compound, space group, method, result
Rb3IrO6, P4/mnc, r2SCAN, magnetic moment per atom 0.00 Bohr magnetons per atom
Nb5As3, Pnma, r2SCAN, Bader volume averaged over Nb sites 15.6 Å3; Bader volume averaged over As sites 19.6 Å3